1. Mo3Ru [Pm-3n, #223], slab: large: RPBE nitrogen adsorption energy calculated with the RPBE functional -1.77 eV
2. L12 ScAl3 [Pm-3m], (111) surface: RPBE nitrogen adsorption energy calculated with the RPBE functional -0.89 eV
3. Zr2Co2In [P4/mbm], (201) surface: RPBE nitrogen adsorption energy calculated with the RPBE functional -1.38 eV
4. Li4CaO [I4/mmm], (001) surface: RPBE nitrogen adsorption energy calculated with the RPBE functional -0.72 eV
5. CrB-type PrNi (010): RPBE nitrogen adsorption energy calculated with the RPBE functional -0.64 eV
6. La6NiCu2Ge3 [P21/m], (001) surface: RPBE nitrogen adsorption energy calculated with the RPBE functional -1.39 eV
7. inverse perovskite Sr3PbO (110): RPBE nitrogen adsorption energy calculated with the RPBE functional 0.68 eV
8. LaCoGa (001) [C2/m, #12]: RPBE nitrogen adsorption energy calculated with the RPBE functional -0.42 eV
9. Y2Fe9Al8 (0001) [R-3m, #166]: RPBE nitrogen adsorption energy calculated with the RPBE functional -1.21 eV
10. Ga8Al7Ge2SiAs14 [Fmm2, #42]: RPBE nitrogen adsorption energy calculated with the RPBE functional 0.86 eV
11. Nd11Se8S8 (001) [P-4, #81]: RPBE nitrogen adsorption energy calculated with the RPBE functional 0.71 eV
12. Ca2Ir2In (001) [Immm, #71]: RPBE nitrogen adsorption energy calculated with the RPBE functional 0.02 eV